Simulation summary

- bare α-Al2O3(0001), recoil ejection of Al from the surface, kick 25° from the outward normal at a random open azimuth to the Al atom, which has 3 Al-O bonds to the surface and is outermost, 1.37 nm² cell at 0 K, one trajectory after a recoil of 18.42 eV: r2SCAN molecular dynamics restoring force F acting on the recoiling Al atom at 52.48 fs 1.27 eV/Å, restoring force F acting on the recoiling Al atom at 64.92 fs 0.68 eV/Å